DFT results

| formula | symmetry | method | energy of mixing from V2CO and Cr2CO in the P63/mmc structure [meV/atom] |
|---|---|---|---|
| V<sub>7</sub>CrC<sub>4</sub>O<sub>4</sub> | Cm, monoclinic | SevenNet-l3i5 (machine-learned potential) | -15.36 |